When Cs2TlYF6 (space group Fm-3m) is calculated with r2SCAN meta-GGA, the calculated Eg is 5.3 eV.